Simulation summary

| Crystal | System | Method | Remark | Thermochemical threshold Eth(0 K) [eV] |
|---|---|---|---|---|
| gas-phase ion-pair formation e⁻ + HfCl3(OiPr) → HfCl2(OiPr)⁺ + Cl⁻ + e⁻ | - | B2GP-PLYP-D3(BJ)//ωB97X-D3(BJ) | not checked against measurements | 8.75 |
| ionizing collision of an electron with a free WHF molecule producing WH + F⁺ + 2e | - | CCSD(T)//ωB97X-D3(BJ) | not checked against measurements | 22.92 |
| gas-phase dissociative ionization e⁻ + ZnEt(OH) → Zn(OH)⁺ + C2H5 + 2 e⁻ | - | CCSD(T)//ωB97X-D3(BJ) | not checked against measurements | 11.72 |
| gas-phase reaction e + Mo(CO)₃(NH₃) → NH₃⁺ + Mo(CO)₃ + 2e | - | ωB97M-V//ωB97X-D3(BJ) | not checked against measurements | 11.36 |
| gas-phase dissociative electron attachment e⁻ + SiF(NMe2)3 → SiF(NMe2)2 + NMe2⁻ | - | PBE0-D3(BJ)//ωB97X-D3(BJ) | not checked against measurements | 3.72 |
| the gas-phase dissociative ionization e⁻ + BMeCl → BMe⁺ + Cl + 2 e⁻ | - | CCSD(T)//ωB97X-D3(BJ) | not checked against measurements | 12.79 |
| polar dissociation of an isolated ReO₂Cl molecule to ReO₂⁺ and Cl⁻ by electron impact | - | B2GP-PLYP-D3(BJ)//ωB97X-D3(BJ) | not checked against measurements; a ground state's spin is unsure | 10.39 |
| the gas-phase dissociative ionization e⁻ + TeOBr → TeO⁺ + Br + 2 e⁻ | - | PBE0-D3(BJ)//ωB97X-D3(BJ) | not checked against measurements | 11.57 |
| electron-impact cracking of Mg(NCO)₂ gas to Mg(NCO)⁺ + NCO + 2e⁻ | - | B2GP-PLYP-D3(BJ)//ωB97X-D3(BJ) | not checked against measurements | 12.64 |
| gas-phase dissociative electron attachment e⁻ + YCl2(NHMe) → YCl2 + NHMe⁻ | - | B2GP-PLYP-D3(BJ)//ωB97X-D3(BJ) | not checked against measurements | 3.61 |
| reaction SnH(CF₃)(g) + e⁻ → SnH⁻(g) + CF₃(g) | - | r²SCAN-D4//ωB97X-D3(BJ) | not checked against measurements | 0.84 |
| gas-phase electron-impact dissociative ionization e + SbHBr → SbH⁺ + Br + 2e | - | PBE0-D3(BJ)//ωB97X-D3(BJ) | not checked against measurements | 11.40 |
| gas-phase dissociative ionization e⁻ + iPr-fmd → (CH3)2CHNCNCH(CH3)2⁺ + H + 2 e⁻ | parent molecule: the neutral radical of the N,N'-diisopropylformamidinato ligand | PBE0-D3(BJ)//ωB97X-D3(BJ) | not checked against measurements | 9.62 |
| gas-phase reaction e + GeH₃(SiH₃) → SiH₃⁺ + GeH₃ + 2e | - | PBE0-D3(BJ)//ωB97X-D3(BJ) | not checked against measurements | 11.27 |
| the gas-phase dissociative electron attachment e⁻ + NiH2 → NiH⁻ + H | - | PBE0-D3(BJ)//ωB97X-D3(BJ) | not checked against measurements; a ground state's spin is unsure | 1.49 |
| reaction WSCl₃(g) + e⁻ → WSCl₂⁻(g) + Cl(g) | - | PBE0-D3(BJ)//ωB97X-D3(BJ) | not checked against measurements; a ground state's spin is unsure | 1.92 |
| the gas-phase ion-pair formation e⁻ + HfF → Hf⁺ + F⁻ + e⁻ | - | PBE0-D3(BJ)//ωB97X-D3(BJ) | not checked against measurements; includes a large, rough spin-orbit shift; an atom's spin-orbit lowering may be too small | 10.10 |
| the gas-phase ion-pair formation e⁻ + SiMe2Br2 → SiMe2Br⁺ + Br⁻ + e⁻ | - | PBE0-D3(BJ)//ωB97X-D3(BJ) | not checked against measurements | 7.54 |
| dissociative electron attachment to gas-phase MoHCl₃ yielding Cl⁻ and MoHCl₂ | - | PBE0-D3(BJ)//ωB97X-D3(BJ) | not checked against measurements | 0.36 |
| the gas-phase ion-pair formation e⁻ + CH2ClI → CH2I⁺ + Cl⁻ + e⁻ | - | B2GP-PLYP-D3(BJ)//ωB97X-D3(BJ) | not checked against measurements | 8.07 |
| ionizing collision of an electron with a free MoO(NH₂)₂ molecule producing Mo(NH₂)₂ + O⁺ + 2e | - | PBE0-D3(BJ)//ωB97X-D3(BJ) | not checked against measurements; a ground state's spin is unsure | 20.04 |
| gas-phase dissociative electron attachment e⁻ + SiCl2(NMe3) → SiCl2⁻ + NMe3 | - | CCSD(T)//ωB97X-D3(BJ) | not checked against measurements | 0.05 |
| electron-impact cracking of SiCl₃(NH₃) gas to SiCl₃⁺ + NH₃ + 2e⁻ | - | PBE0-D3(BJ)//ωB97X-D3(BJ) | not checked against measurements | 8.31 |
| the gas-phase dissociative ionization e⁻ + GeF4(NMe3) → GeF4 + NMe3⁺ + 2 e⁻ | - | r²SCAN-D4//ωB97X-D3(BJ) | not checked against measurements | 8.50 |